First-principles data

According to DFT-r2SCAN, the disordered A1 (fcc) phase of Cu<sub>0.917</sub>Au<sub>0.083</sub> has an average Bader charge of Cu of 0.05 e and an average Bader charge of Au of -0.54 e.

At the DFT-r2SCAN level, the disordered A1 (fcc) phase of Cu<sub>0.917</sub>Ge<sub>0.083</sub> shows an average Bader charge of Cu of 0.00 e and an average Bader charge of Ge of -0.05 e.

According to DFT-r2SCAN, the disordered A1 (fcc) phase of Cu<sub>0.917</sub>Zn<sub>0.083</sub> has an average Bader charge of Cu of -0.02 e and an average Bader charge of Zn of 0.23 e.

According to DFT-r2SCAN, a random fcc Cu0.5Pt0.5 alloy has an average Bader charge of Cu of 0.30 e and an average Bader charge of Pt of -0.30 e.